Calculated properties

compound & space group & method & theoretical electronic band gap [eV] \\
\hline
wulfenite (PbMoO4) & I41/a & DFT-HSE06 & 3.74 \\